Simulation summary

* hydrogen interstitial defect in a-In-Ga-O, In/Ga = 1/1: DD-PBE0 (remark: a learned potential made the glass; not checked against measurements; some of its traps are shallow in r2SCAN, and may ionise in a larger cell) standard deviation over sites of the energy as a hydroxyl beside two trapped electrons less that as a hydride (charge -1) 0.36 eV
* interstitial hydrogen in amorphous indium gallium zinc oxide (In:Ga:Zn = 5:1:6): HSE06 (relaxed in HSE06) (remark: a learned potential made the glass; not checked against measurements; some of its traps are shallow in r2SCAN, and may ionise in a larger cell) standard deviation over sites of the energy as a hydroxyl beside two trapped electrons less that as a hydride (charge -1) 0.42 eV
* interstitial H in amorphous In-Ga-Zn oxide (In:Ga:Zn = 4:2:3): HISS (remark: a learned potential made the glass; not checked against measurements; some of its traps are shallow in r2SCAN, and may ionise in a larger cell) standard deviation over sites of the energy as a hydroxyl beside two trapped electrons less that as a hydride (charge -1) 0.43 eV
* interstitial H in amorphous In-Ga oxide (In:Ga = 3:1): DFT-HSE06 (remark: a learned potential made the glass; not checked against measurements; some of its traps are shallow in r2SCAN, and may ionise in a larger cell) standard deviation over sites of the energy as a hydroxyl beside two trapped electrons less that as a hydride (charge -1) 0.64 eV
* interstitial hydrogen in amorphous indium gallium zinc oxide (In:Ga:Zn = 1:3:6): HSE06 (relaxed in HSE06) (remark: a learned potential made the glass; not checked against measurements; some of its traps are shallow in r2SCAN, and may ionise in a larger cell) standard deviation over sites of the energy as a hydroxyl beside two trapped electrons less that as a hydride (charge -1) 0.42 eV
* interstitial H in amorphous InGaZnO4 of low density (5.24 g/cm³): DFT-HSE06 (remark: a learned potential made the glass; not checked against measurements; some of its traps are shallow in r2SCAN, and may ionise in a larger cell) standard deviation over sites of the energy as a hydroxyl beside two trapped electrons less that as a hydride (charge -1) 0.38 eV
* interstitial H in amorphous In-Ga-Zn oxide (In:Ga:Zn = 4:1:1): HSE06 (relaxed in HSE06) (remark: a learned potential made the glass; not checked against measurements; some of its traps are shallow in r2SCAN, and may ionise in a larger cell) standard deviation over sites of the energy as a hydroxyl beside two trapped electrons less that as a hydride (charge -1) 0.43 eV
* hydrogen interstitial defect in a-In-Zn-O, In/Zn = 1/1: DFT-HSE06 (remark: a learned potential made the glass; not checked against measurements; some of its traps are shallow in r2SCAN, and may ionise in a larger cell) standard deviation over sites of the energy as a hydroxyl beside two trapped electrons less that as a hydride (charge -1) 0.54 eV
* interstitial H in amorphous In-Ga-Zn oxide (In:Ga:Zn = 10:1:1): HISS (remark: a learned potential made the glass; not checked against measurements; some of its traps are shallow in r2SCAN, and may ionise in a larger cell) standard deviation over sites of the energy as a hydroxyl beside two trapped electrons less that as a hydride (charge -1) 0.41 eV
* hydrogen interstitial defect in a-Ga-Zn-O, Ga/Zn = 1/1: HSE06 (relaxed in HSE06) (remark: a learned potential made the glass; not checked against measurements; some of its traps are shallow in r2SCAN, and may ionise in a larger cell) standard deviation over sites of the energy as a hydroxyl beside two trapped electrons less that as a hydride (charge -1) 0.42 eV
* interstitial hydrogen in amorphous indium gallium zinc oxide (In:Ga:Zn = 3:1:1): HSE06 (relaxed in HSE06) (remark: a learned potential made the glass; not checked against measurements; some of its traps are shallow in r2SCAN, and may ionise in a larger cell) standard deviation over sites of the energy as a hydroxyl beside two trapped electrons less that as a hydride (charge -1) 0.37 eV
* interstitial H in amorphous In-Zn oxide (In:Zn = 1:5): DFT-r2SCAN (remark: a learned potential made the glass; not checked against measurements; some of its traps are shallow in r2SCAN, and may ionise in a larger cell) standard deviation over sites of the energy as a hydroxyl beside two trapped electrons less that as a hydride (charge -1) 0.37 eV
* hydrogen interstitial defect in a-Ga-Zn-O, Ga/Zn = 5/1: DFT-HSE06 (remark: a learned potential made the glass; not checked against measurements; some of its traps are shallow in r2SCAN, and may ionise in a larger cell) standard deviation over sites of the energy as a hydroxyl beside two trapped electrons less that as a hydride (charge -1) 0.32 eV
* interstitial hydrogen in amorphous indium gallium zinc oxide (In:Ga:Zn = 3:1:2): HISS (remark: a learned potential made the glass; not checked against measurements; some of its traps are shallow in r2SCAN, and may ionise in a larger cell) standard deviation over sites of the energy as a hydroxyl beside two trapped electrons less that as a hydride (charge -1) 0.48 eV